{"formula": "a free-standing (011) film of 8 cation layers cut from polar orthorhombic (Pca21) ZrO2", "case": "polar axis c, at -1.5% biaxial strain, with 1 × (OH⁻ added on the positive face and H⁺ added on the negative face) per 37 Å² cell", "xc": "HSE06 on r2SCAN+rVV10 geometries", "remark": "not checked against measurements; the bare film is only metastable", "energy change from the bare film (per pair of charges put on the faces, taking up H2O, negative if favorable) [eV]": -3.169}
{"formula": "freestanding Hf₀.₅Zr₀.₅O₂ membrane with (011) faces and 8 cation layers, derived from the polar oIII polymorph (Pca2_1)", "case": "polar axis ∥ c, Hf–Zr alternating planes, -1.5% biaxial strain, 1(OH⁻ on +P face + H⁺ on −P face) per 36 Å²", "xc": "LDA on r2SCAN+rVV10 geometries", "remark": "not checked against measurements; the bare film is only metastable", "energy change from the bare film (per pair of charges put on the faces, taking up H2O, negative if favorable) [eV]": -3.206}